Simulation summary

r²SCAN run on NbCo2Ru in P4/mmm, No. 123, 99Ru Mössbauer spectrum finished: isomer shift at Ru nuclei with respect to a metallic Ru absorber = 0.03 mm/s, e²qQ for Ru = -0.10 mm/s, electric field gradient (EFG) V_zz at ruthenium nuclei = -1.23 ×10²¹ V/m², quadrupole asymmetry parameter for ruthenium = 0.00
r²SCAN run on Sr2Rh2Ga in C2/c, No. 15 finished: perceptual lightness L* = 77, CIELAB a* (+ red, − green) = -2, CIELAB b* = 3, colour coordinate C* (CIELAB) = 4